At the PBEsol on HSE06 geometries level, lanthanum replacing zirconium adjacent to tantalum replacing hafnium in ordered Hf₀.₅Zr₀.₅O₂ (Pc) (polar orthorhombic phase, Hf and Zr in alternate (001) planes, charge -1, spin 1/2, about C1 symmetry, nucleus: Ta with 7 O at 1.93 to 2.30 Å, part of the defect and with the most spin) (remark: transition-metal guests' couplings missed their lab check; the orbital term is left out, and may be large; the isotropic part lacks core polarization) shows an axial ¹⁸¹Ta hyperfine coupling b (A∥ = a + 2b) of -61.0 MHz.

At the r²SCAN on HSE06 geometries level, tantalum replacing hafnium adjacent to zirconium replacing hafnium in monoclinic HfO₂ (P2₁/c) (charge 0, spin 1/2, about C1 symmetry, nucleus: Ta with 7 O at 2.01 to 2.23 Å, part of the defect and with the most spin) (remark: transition-metal guests' couplings missed their lab check; the orbital term is left out, and may be large; the isotropic part lacks core polarization; in a test radical the isotropic part was over 25% off the all-electron value) shows an axial ¹⁸¹Ta hyperfine coupling b (A∥ = a + 2b) of 69.4 MHz.

According to r²SCAN on HSE06 geometries, a tantalum interstitial defect in α-Al₂O₃ (R3̄c) (charge +2, spin 1/2, about Ci symmetry, nucleus: Ta with 6 O at 2.08 to 2.11 Å and 2 Al at 2.33 Å, part of the defect and with the most spin) (remark: transition-metal guests' couplings missed their lab check; this charge is never the stable one; the orbital term is left out, and may be large; the isotropic part lacks core polarization; in a test radical the isotropic part was over 25% off the all-electron value) has an axial ¹⁸¹Ta hyperfine coupling b (A∥ = a + 2b) of -53.8 MHz.